First-principles data

AlNb2SiGe (space group Imm2); DFT-PBEsol; lowest ω_opt(Γ) (< 0 if imaginary): 87.38 cm⁻¹
SnZn2Te2Se2 (space group P2); DFT-HSE06; E_form: -0.51 eV per atom
ordered CdS0.25Se0.5Te0.25 (space group Pmm2); TASK; electron effective mass: 0.15 m₀
W3Ge (space group P4/mmm); DFT-r2SCAN; volumetric mass density: 16.73 g/cm^3; average nearest-neighbour interatomic distance: 2.722 Å; unit-cell parameter a: 4.356 Å; cell length c: 3.264 Å; average W-site bond length (12 nearest neighbors): 2.841 Å